Calculated properties

With a mean-field microkinetic model on optB88-vdW//rev-vdW-DF2 (worse than guessing on published processes), we obtain for thermal Ru ALD on the Ru(0001) surface with Ru(EtCp)(DMPD) precursor followed by O3 co-reactant (doses: 10 Pa for 2 s then 100 Pa for 10 s, with 5 s purges, dmpd: 2,4-dimethylpentadienyl) (remark: this model missed its lab check; the model has no sink for the precursor's carbon, so any that stays limits growth) a minimum temperature of the ALD window, scanned from 50 to 400 °C of 325 °C.